First-principles data

Compound; Case; Method; Remark; Result
polar orthorhombic (Pca21) ZrO2 with Ge on 6.25% of the cation sites, with the dopants filling adjacent cation planes in turn, normal to the polar phase's c axis; stress-free, Zr30Ge2O64 cell, uniform polarization reversal with the polar and spacer layers swapping roles; r²SCAN+rVV10; not checked against measurements; "polarization switching barrier 7.0 meV per formula unit; ΔE(reversed − initial), same dopant site occupancy -13.6 meV per formula unit; half of the polarisation reversal 2P_s along the c-axis 43.7 μC/cm2"
B-doped wurtzite AlN with B on 2.08% of cation sites; stress-free, one quasi-random Al47BN48 cell, lowest unconstrained path found for polarization reversal in 48 formula units; r²SCAN+rVV10; not checked against measurements; polarization switching barrier 89.3 meV per formula unit
6.25 cat% Y-doped polar orthorhombic ZrO₂ (Pca21) with charge-compensating vacancies on 1.56% of the oxygen sites and dopants sequentially filling neighboring cation layers perpendicular to the c axis; stress-free, Zr30Y2O63 cell, uniform polarization reversal with the polar and spacer layers swapping roles; PBEsol; not checked against measurements; "polarization switching barrier 29.9 meV per formula unit; ΔE(reversed − initial), same dopant site occupancy 14.6 meV per formula unit; half of the polarisation reversal 2P_s along the c-axis 46.3 μC/cm2"
polar orthorhombic (Pca21) Hf₀.₅Zr₀.₅O₂ with Dy on 12.5% of the cation sites and compensating vacancies on 3.12% of the O sites; stress-free, one quasi-random Hf14Zr14Dy4O62 cell, lowest unconstrained path found for polarization reversal in 32 formula units; PBEsol; not checked against measurements; polarization switching barrier 64.3 meV per formula unit
polar orthorhombic (Pca21) Hf₀.₅Zr₀.₅O₂ with Y on 6.25% of the cation sites and compensating vacancies on 1.56% of the O sites; (001) film at +1% biaxial strain, one quasi-random Hf15Zr15Y2O63 cell, uniform polarization reversal with the polar and spacer layers swapping roles; r²SCAN+rVV10; not checked against measurements; "polarization switching barrier 34.3 meV per formula unit; ΔE(reversed − initial), same dopant site occupancy 13.6 meV per formula unit; half of the polarisation reversal 2P_s along the c-axis 45.2 μC/cm2"
wurtzite AlN with Mg on 16.7% of the cation sites and Ta on 8.33% of the cation sites; (0001) film at +3% biaxial strain, one quasi-random Al36Mg8Ta4N48 cell, lowest unconstrained path found for polarization reversal in 48 formula units; LDA; not checked against measurements; polarization switching barrier 63.7 meV per formula unit
ZrO₂ (polar orthorhombic, No. 29) doped with La and Nb on 3.12% and 3.12% of the cation sites respectively; stress-free, one quasi-random Zr30LaNbO64 cell, uniform polarization reversal with the polar and spacer layers swapping roles; r²SCAN+rVV10; "not checked against measurements; the band's highest image may be no saddle; another path to the same state is lower"; polarization switching barrier 94.6 meV per formula unit
polar orthorhombic (Pca21) ZrO2 with Ga on 6.25% of the cation sites and F on 3.12% of the anion sites; stress-free, one quasi-random Zr30Ga2O62F2 cell, uniform polarization reversal through the tetragonal structure; PBEsol; not checked against measurements; "polarization switching barrier 36.8 meV per formula unit; ΔE(reversed − initial), same dopant site occupancy 23.7 meV per formula unit; half of the polarisation reversal 2P_s along the c-axis 46.0 μC/cm2"
HfO₂ (polar orthorhombic, No. 29) doped with Sc and Nb on 3.12% and 3.12% of the cation sites respectively; stress-free, one quasi-random Hf30ScNbO64 cell, lowest unconstrained path found for polarization reversal in 32 formula units; r²SCAN; not checked against measurements; polarization switching barrier 61.9 meV per formula unit
Pca2_1 HfO₂:(Y,Sc) with 6.25% Y and 6.25% Sc on the cation sublattice and 3.12% charge-compensating V_O on the O sublattice; stress-free, one quasi-random Hf28Y2Sc2O62 cell, uniform polarization reversal with oxygen crossing the cation planes, through Pbcm; HSE06 on r²SCAN+rVV10 geometries; not checked against measurements; polarization switching barrier 193.1 meV per formula unit
polar orthorhombic (Pca21) Hf₀.₅Zr₀.₅O₂ with Ce on 6.25% of the cation sites; (111) film at +2% biaxial strain, one quasi-random Hf15Zr15Ce2O64 cell, uniform polarization reversal with oxygen crossing the cation planes, through Pbcm; r²SCAN+rVV10; not checked against measurements; "polarization switching barrier 160.2 meV per formula unit; ΔE(reversed − initial), same dopant site occupancy -6.4 meV per formula unit; half of the polarisation reversal 2P_s along the c-axis 72.3 μC/cm2; out-of-plane Ps 41.2 μC/cm2"
hexagonal wurtzite GaN having Ca on 12.5% of its cation sites and compensating vacancies on 4.17% of its N sites; stress-free, one quasi-random Ga42Ca6N46 cell, lowest unconstrained path found for polarization reversal in 48 formula units; LDA; not checked against measurements; polarization switching barrier 74.9 meV per formula unit
polar orthorhombic (Pca21) HfO₂ with Ce on 18.8% of the cation sites; stress-free, one quasi-random Hf26Ce6O64 cell, lowest unconstrained path found for polarization reversal in 32 formula units; HSE06 on r²SCAN+rVV10 geometries; "not checked against measurements; the saddle is unconfirmed"; polarization switching barrier 30.6 meV per formula unit
noncentrosymmetric orthorhombic Pca2₁ polymorph of Hf₀.₅Zr₀.₅O₂; (111) film at -1% biaxial strain, one quasi-random Hf16Zr16O64 cell, lowest unconstrained path found for polarization reversal in 32 formula units; PBEsol; not checked against measurements; polarization switching barrier 36.6 meV per formula unit
wurtzite AlN with In on 8.33% of the cation sites; stress-free, one quasi-random Al44In4N48 cell, lowest unconstrained path found for polarization reversal in 48 formula units; PBEsol; not checked against measurements; polarization switching barrier 90.8 meV per formula unit
wurtzite Al0.75Sc0.25N with Zn on 12.5% of the cation sites and compensating vacancies on 4.17% of the N sites; stress-free, one quasi-random Al30Sc12Zn6N46 cell, uniform polarization reversal through the layered hexagonal structure; r²SCAN; not checked against measurements; "polarization switching barrier 89.7 meV per formula unit; ΔE(reversed − initial), same dopant site occupancy 3.8 meV per formula unit"
polar orthorhombic (Pca21) ZrO₂ with Ca on 3.12% of the cation sites and compensating vacancies on 1.56% of the O sites; (001) film at -2% biaxial strain, one quasi-random Zr31CaO63 cell, lowest unconstrained path found for polarization reversal in 32 formula units; LDA; not checked against measurements; polarization switching barrier 16.7 meV per formula unit
polar orthorhombic (Pca21) ZrO₂ with Ti on 6.25% of the cation sites; (111) film at 0% biaxial strain, one quasi-random Zr30Ti2O64 cell, uniform polarization reversal with the polar and spacer layers swapping roles; LDA; not checked against measurements; "polarization switching barrier 38.3 meV per formula unit; ΔE(reversed − initial), same dopant site occupancy 0.0 meV per formula unit; half of the polarisation reversal 2P_s along the c-axis 56.9 μC/cm2"
wurtzite GaN with Lu on 16.7% of the cation sites; (0001) film at -3% biaxial strain, one quasi-random Ga40Lu8N48 cell, lowest unconstrained path found for polarization reversal in 48 formula units; PBEsol; not checked against measurements; polarization switching barrier 104.9 meV per formula unit
polar orthorhombic (Pca21) Hf0.5Zr0.5O2 with Zn on 6.25% of the cation sites and compensating vacancies on 3.12% of the O sites; stress-free, one quasi-random Hf15Zr15Zn2O62 cell, uniform polarization reversal with oxygen crossing the cation planes, through Pbcm; HSE06 on r²SCAN+rVV10 geometries; not checked against measurements; polarization switching barrier 184.1 meV per formula unit
polar orthorhombic (Pca21) ZrO2 with B on 12.5% of the cation sites and compensating vacancies on 3.12% of the O sites; stress-free, one quasi-random Zr28B4O62 cell, uniform polarization reversal through the tetragonal structure; PBEsol; "not checked against measurements; the polar phase is strongly distorted; the tetragonal structure is distorted"; "polarization switching barrier 64.2 meV per formula unit; ΔE(reversed − initial), same dopant site occupancy 17.8 meV per formula unit; half of the polarisation reversal 2P_s along the c-axis 39.9 μC/cm2"
Pca2_1 Hf₀.₅Zr₀.₅O₂:(Y,Sc) with 6.25% Y and 6.25% Sc on the cation sublattice and 3.12% charge-compensating V_O on the O sublattice; stress-free, one quasi-random Hf14Zr14Y2Sc2O62 cell, uniform polarization reversal with the polar and spacer layers swapping roles; r²SCAN+rVV10; "not checked against measurements; the polar phase is strongly distorted"; "polarization switching barrier 42.2 meV per formula unit; ΔE(reversed − initial), same dopant site occupancy 36.4 meV per formula unit; half of the polarisation reversal 2P_s along the c-axis 35.9 μC/cm2"
polar orthorhombic (Pca21) HfO2 with La on 6.25% of the cation sites and F on 3.12% of the anion sites; stress-free, one quasi-random Hf30La2O62F2 cell, uniform polarization reversal with oxygen crossing the cation planes, through Pbcm; r²SCAN+rVV10; not checked against measurements; "polarization switching barrier 165.8 meV per formula unit; ΔE(reversed − initial), same dopant site occupancy 7.1 meV per formula unit; half of the polarisation reversal 2P_s along the c-axis 67.5 μC/cm2"
polar orthorhombic (Pca21) HfO₂ with Ce on 6.25% of the cation sites; (111) film at +3% biaxial strain, one quasi-random Hf30Ce2O64 cell, lowest unconstrained path found for polarization reversal in 32 formula units; r²SCAN; not checked against measurements; polarization switching barrier 19.3 meV per formula unit